DFT results

Within rev-vdW-DF2, SiClF₃* -> SiF₃* + Cl* on IrSi(011) with Si termination, in the b < a < c setting is found to have a breaking Si-Cl bond distance at the TS of 2.17 Å, a ν‡ (magnitude of the imaginary frequency, fixed slab) of 110 cm^-1, a net QTAIM charge on the adsorbate in the transition state of -0.27 e and a zero-point energy contribution to the forward activation barrier of -0.03 eV.
vacant O site near the boundary between non-crystalline HfO₂ and non-crystalline In₂O₃ (0.7 Å into the amorphous HfO2 from interface 2, at a site bonded to 2 Hf + 2 In) was studied in HSE06 (remark: one site in one model), where its net spin moment, q = 0 equals 0.00 μB and its minimum indium–indium separation across the vacancy in the 0 charge state equals 3.08 Å.
Within r2SCAN-D4//ωB97X-D3(BJ), the gas-phase dissociation InMe(CF3) → InMe + CF3 (remark: not checked against measurements) is found to have a D_0 of 1.19 eV.
Within r2SCAN+rVV10, the reaction Si-N + H2S → Si-SH + H-N of one molecule with one Si-N bond in Si₄₄N₆₂H₂₆ model of a-SiN:H with 20% hydrogen content (at one 1.77 Å bond picked as typical, with the attacked Si bonded to 1 H and 3 N, and the leaving N to 3 Si at angles of 106° and 126° to the bond) (remark: not checked against measurements; the glass is a bond-switching model) is found to have a pre-reactive complex energy relative to the separated reactants (free molecule and empty glass) of 1.32 eV.
an O-vacancy center near the dielectric/semiconductor interface of HfO₂/SiO₂/s-Si₀.₇₅Ge₀.₂₅(001) (strained to Si) (0.3 Å into the Si0.75Ge0.25 from interface 1, the upper (001) face of Si0.75Ge0.25 against SiO2, total charge +1, reaction: Si-H-Si → Si-Si + H on a nearby anion) was studied in HISS (remark: one path at one site in one model; not checked against measurements), where its activation energy of the forward reaction equals 2.42 eV.
A Ga atom (bonded to 4 O; 3.54 Å from the defect) at an O vacancy holding one H (charge -1; as H on metal; the missing O was bonded to 2 In and 1 Ga; nearest metals Ga at 1.6 Å, In at 2.1 Å, In at 2.7 Å, Ga at 3.5 Å and Ga at 3.6 Å) in amorphous InGaZnO₄ cooled from the melt at 270 K/ps was studied in r2SCAN (remark: such values missed their lab check; a learned potential made the glass; it may ionize in a larger cell; metals trap two of the electrons, and in HSE06 such forms are almost never as stable as charge +1; the sign means little, as η is near 1), where its ⁷¹Ga NMR quadrupolar coupling parameter C_Q equals 15.2 MHz and its electric-field-gradient (EFG) asymmetry η equals 0.97.
An O atom (bonded to 3 In and 1 Zn; 2.54 Å from the defect) at interstitial H (charge -1; as H on metal; nearest metals Ga at 1.8 Å, In at 1.8 Å, Zn at 2.9 Å, In at 3.0 Å and In at 3.3 Å) in amorphous mixed oxide of indium, gallium and zinc in the atomic proportions 3:1:2 was studied in HSE06 on r2SCAN geometries (remark: such values missed their lab check; a learned potential made the glass; usually not the lowest form at this charge), where its ¹⁷O QCC (C_Q) equals 2.35 MHz.
Within r2SCAN, Rh self-diffusion in bulk fcc Rh (remark: this method missed its lab check) is found to have a sum of migration energy and any defect formation energy of 3.70 eV.